{"formula": "Ca2PdAu3Ga4", "sg": "P-4m2", "xc": "r²SCAN", "remark": "metallic, and in good metals electrons carry most of the heat", "B/G ratio": 3.60, "longitudinal sound velocity v_L [km s⁻¹]": 3.67, "shear-wave speed c_s [km s⁻¹]": 1.65, "average sound speed v_avg [km s⁻¹]": 1.86, "T_D [K]": 205, "glass limit of κ_lat [W/m·K]": 0.53}
{"formula": "tetragonal Rb5AgO2S", "sg": "P4/mmm, No. 123", "xc": "r2SCAN+rVV10", "B/G ratio": 2.53, "longitudinal sound velocity v_L [km s⁻¹]": 3.34, "shear-wave speed c_s [km s⁻¹]": 1.70, "average sound speed v_avg [km s⁻¹]": 1.90, "T_D [K]": 180, "glass limit of κ_lat [W/m·K]": 0.38}
{"formula": "trigonal Ba6Rh2Pd", "sg": "P-31m, No. 162", "xc": "r²SCAN", "B/G ratio": 2.45, "longitudinal sound velocity v_L [km s⁻¹]": 2.56, "shear-wave speed c_s [km s⁻¹]": 1.31, "average sound speed v_avg [km s⁻¹]": 1.47, "T_D [K]": 126, "glass limit of κ_lat [W/m·K]": 0.24}
{"formula": "YSc3Mg2", "sg": "P4/mmm", "xc": "r²SCAN", "remark": "metallic, and in good metals electrons carry most of the heat", "B/G ratio": 1.77, "longitudinal sound velocity v_L [km s⁻¹]": 5.36, "shear-wave speed c_s [km s⁻¹]": 3.04, "average sound speed v_avg [km s⁻¹]": 3.38, "T_D [K]": 343, "glass limit of κ_lat [W/m·K]": 0.74}
{"formula": "monoclinic Ta5Nb4Rh2", "sg": "C2/m, No. 12", "xc": "r²SCAN", "remark": "metallic, and in good metals electrons carry most of the heat", "B/G ratio": 3.01, "longitudinal sound velocity v_L [km s⁻¹]": 4.84, "shear-wave speed c_s [km s⁻¹]": 2.32, "average sound speed v_avg [km s⁻¹]": 2.61, "T_D [K]": 301, "glass limit of κ_lat [W/m·K]": 0.79}
{"formula": "trigonal Zr2Cu4GaAl", "sg": "P-3m1, No. 164", "xc": "r²SCAN", "remark": "metallic, and in good metals electrons carry most of the heat", "B/G ratio": 1.98, "longitudinal sound velocity v_L [km s⁻¹]": 5.67, "shear-wave speed c_s [km s⁻¹]": 3.11, "average sound speed v_avg [km s⁻¹]": 3.47, "T_D [K]": 417, "glass limit of κ_lat [W/m·K]": 1.1}
{"formula": "MgSnP2O7", "sg": "P21/c", "xc": "r²SCAN", "B/G ratio": 1.40, "longitudinal sound velocity v_L [km s⁻¹]": 5.21, "shear-wave speed c_s [km s⁻¹]": 3.15, "average sound speed v_avg [km s⁻¹]": 3.48, "T_D [K]": 440, "glass limit of κ_lat [W/m·K]": 1.2}
{"formula": "orthorhombic YMnIr", "sg": "Imma, No. 74", "xc": "r²SCAN", "remark": "metallic, and in good metals electrons carry most of the heat", "B/G ratio": 2.23, "longitudinal sound velocity v_L [km s⁻¹]": 4.44, "shear-wave speed c_s [km s⁻¹]": 2.35, "average sound speed v_avg [km s⁻¹]": 2.63, "T_D [K]": 298, "glass limit of κ_lat [W/m·K]": 0.74}
{"formula": "chalcopyrite-ordered Ga2SbAs", "xc": "r2SCAN+rVV10", "B/G ratio": 1.58, "longitudinal sound velocity v_L [km s⁻¹]": 4.64, "shear-wave speed c_s [km s⁻¹]": 2.71, "average sound speed v_avg [km s⁻¹]": 3.01, "T_D [K]": 305, "glass limit of κ_lat [W/m·K]": 0.65}
{"formula": "full-Heusler Fe2TiSi", "xc": "r²SCAN", "B/G ratio": 1.47, "longitudinal sound velocity v_L [km s⁻¹]": 8.32, "shear-wave speed c_s [km s⁻¹]": 4.97, "average sound speed v_avg [km s⁻¹]": 5.50, "T_D [K]": 732, "glass limit of κ_lat [W/m·K]": 2.0}
{"formula": "tetragonal MnTi4N5", "sg": "I4/mmm, No. 139", "xc": "r²SCAN", "remark": "metallic, and in good metals electrons carry most of the heat", "B/G ratio": 1.48, "longitudinal sound velocity v_L [km s⁻¹]": 9.61, "shear-wave speed c_s [km s⁻¹]": 5.73, "average sound speed v_avg [km s⁻¹]": 6.34, "T_D [K]": 892, "glass limit of κ_lat [W/m·K]": 2.6}
{"formula": "orthorhombic Y3Pd3InAl2", "sg": "Amm2, No. 38", "xc": "r²SCAN", "remark": "metallic, and in good metals electrons carry most of the heat", "B/G ratio": 3.49, "longitudinal sound velocity v_L [km s⁻¹]": 4.50, "shear-wave speed c_s [km s⁻¹]": 2.05, "average sound speed v_avg [km s⁻¹]": 2.31, "T_D [K]": 251, "glass limit of κ_lat [W/m·K]": 0.64}